Simulation summary

compound  space group  system  method  largest host-atom relaxation distance [Å]
Se  P3121  neutral H interstitial, 27-atom cell  DFT-PBEsol  0.391